Computed values

Q: What does SOGGA11 give for rhombohedral Mg4Pt2PdCu (R-3m)?
A: The theoretical electronic band gap is 0.00 eV.

Q: What does DFT-r2SCAN give for monoclinic Ta2MoWSi2C6 (Cm) (+2.4% biaxial strain in the (001) plane)?
A: The theoretical electronic band gap is 0.00 eV.

Q: What does vdW-DF3-opt2 give for cubic Sr2ZrNbO6 (Fm-3m)?
A: The theoretical electronic band gap is 0.00 eV.

Task: estimate the WC result for tetragonal IrRh6In (P4/mmm).
Answer: theoretical electronic band gap 0.00 eV

Q: What does DFT-HSE06 give for trigonal RaP2O6 (P-31m) (on the lattice of RaAs2O6)?
A: The theoretical electronic band gap is 5.22 eV.

Q: What does DFT (LDA) give for monoclinic Mn3Pd7 (C2/m) (spins alternating (010) planes)?
A: The theoretical electronic band gap is 0.00 eV.

Task: estimate the DD-r²SCANH result for SrTeWO6 (P3).
Answer: theoretical electronic band gap 5.01 eV

Task: estimate the DFT (LDA) result for MgCdSe2 (P-3m1).
Answer: theoretical electronic band gap 0.48 eV

Q: What does WC give for orthorhombic Ca2LaPt2PdGa3 (Amm2) (at 3 GPa)?
A: The theoretical electronic band gap is 0.00 eV.

Task: estimate the DFT-HSE06 result for orthorhombic ScFeC2 (Amm2) (-0.8% biaxial strain in the (001) plane).
Answer: theoretical electronic band gap 0.00 eV

Task: estimate the PBEsol+DMFT result for monoclinic PtV2S6 (C2/m) (at 6 GPa).
Answer: theoretical electronic band gap 0.00 eV

Q: What does HSEsol give for tetragonal CaCuAsF (P4/nmm) (on the lattice of SrCuAsF)?
A: The theoretical electronic band gap is 0.00 eV.